Computed values

According to RPBE on r2SCAN geometries, migration of the Ni interstitial in molybdenum disilicide in I4/mmm, no. 139 (remark: not checked against measurements; may not be converged with the cell's size) has a formation energy of the highest transition state for Ni migration, referenced to bulk Ni of 5.11 eV.
According to PBEsol on r2SCAN geometries, migration of the Cu interstitial in hafnium in P6_3/mmc, no. 194 (remark: not checked against measurements; a lower path may be missing) has a formation energy of the highest transition state for Cu migration, referenced to bulk Cu of 2.61 eV.
According to r2SCAN, Cu migration by the interstitial mechanism in Ta in Im-3m (remark: not checked against measurements) has a formation energy of the highest transition state for Cu migration, referenced to bulk Cu of 3.46 eV.
At the optB86b-vdW on r2SCAN geometries level, migration of the Pt interstitial in tungsten disilicide in I4/mmm, no. 139 (remark: not checked against measurements; may not be converged with the cell's size) shows a formation energy of the highest transition state for Pt migration, referenced to bulk Pt of 7.36 eV.